Computed values

* RuIr (No. 187): LAK heat of formation -0.05 eV/atom
* Ti$_{3}$WAl$_{4}$ (No. 5): BEEF-vdW heat of formation -0.25 eV/atom
* SnPbGe$_{2}$Te$_{6}$ (No. 149): HSE06 hybrid DFT (remark: doubtful: it includes the strain energy of another functional's geometry) heat of formation -0.18 eV/atom
* Pd$_{6}$GeSi$_{2}$ (No. 174): AM05 heat of formation -0.74 eV/atom
* Ga$_{3}$Bi$_{3}$Te$_{4}$Se$_{2}$ (No. 2): DFT-LDA (remark: doubtful: it includes the strain energy of another functional's geometry) heat of formation -0.22 eV/atom
* Sn4SSe3 (Pmmm): HSE06 hybrid DFT heat of formation -0.38 eV/atom
* Hg$_{5}$Zn$_{2}$Se$_{7}$ (No. 119): AM05 (remark: doubtful: it includes the strain energy of another functional's geometry) heat of formation -0.34 eV/atom
* Ca2Mg2Ag3AuZn2 (C2): MACE-MPA-0 (machine-learned potential) heat of formation -0.33 eV/atom
* PbBe$_{7}$S$_{5}$Se$_{3}$ (No. 156): GAM heat of formation -0.28 eV/atom
* ZnIn$_{3}$AsTe$_{4}$ (No. 1): AM05 (remark: doubtful: it includes the strain energy of another functional's geometry) heat of formation -0.31 eV/atom
* Co2P2SeS (P21): optPBE-vdW heat of formation -0.51 eV/atom
* ordered CGe$_{0.5}$Si$_{0.5}$ (No. 156): DFT-LDA heat of formation 0.67 eV/atom